beta-Ga2O3 in C2/m, Ca on Ga's site next to interstitial H, charge 0, on the Ga site with 6 O at 1.94 to 2.07 Å, atom: O with 2 Ga at 1.79 to 1.80 Å and 1 Ca at 2.15 Å, 2.2 Å from the defect by r2SCAN ΔSCF (remark: such values missed their lab check) -> ΔEB(O 1s) relative to the same site in the perfect lattice -0.73 eV, O 1s core-level shift with respect to the site-averaged pristine bulk value -0.61 eV, initial-state contribution to the O 1s core-level shift relative to the same site in the perfect crystal -0.86 eV, final-state contribution to the O 1s core-level shift relative to the same site in the perfect crystal 0.13 eV